CaInICl$_2$ (Cmc2$_1$, no. 36) by DFT (PBEsol) => theoretical E$_g$ 2.86 eV
CaC2-type strontium acetylide, biaxial ε$_∥$ = -1.2%, (110) plane by DFT (PBEsol) => elastic strain energy 3.598 meV/atom, average in-plane normal stress (+ tensile, − compressive) -2.089 GPa
Fe$_4$Pt$_5$ (I4/mmm, no. 139) by r2SCAN+rVV10 => V/N 14.0 A^3/atom
BaMg$_3$Se$_4$ (P6$_3$/mmc, no. 194) by HSE06 hybrid DFT => theoretical direct gap E$_g$,dir 2.516 eV
Rb₄HFBr₂ (P2/m) by DFT-LDA => ΔE$_f$ -1.74 eV/atom
LiVTe$_2$ (P6$_3$/mmc, no. 194) by LDA (VWN) => theoretical direct gap E$_g$,dir 0.538 eV
TaNbAu (P4/nmm) by PET-MAD-S 1.6 (machine-learned potential) (remark: without LO-TO splitting) => highest optical phonon frequency at Γ 198 1/cm
W3ZrTi2N6 (P4/mmm), on the lattice of Hf3ZrTi2N6 by r2SCAN meta-GGA => nearest-neighbor distance averaged over all atoms 2.156 Å, average distance from the W site to its 6 nearest neighbors 2.234 Å
RhGa2In (I-4m2) by r2SCAN meta-GGA => V/N 16.5 A^3/atom
Pb$_4$Se$_2$STe (Cmmm, no. 65) by HSE06 hybrid DFT => S–neighbour distance averaged over the 6 closest atoms 3.001 Å
Mg2Sn2GeO8 (C2) by MACE-MPA-0+D3(BJ) (machine-learned potential) => V/N 11.9 A^3/atom
Ba5SSe4 (Immm) by DFT (PBEsol) => ΔE$_f$ -2.07 eV/atom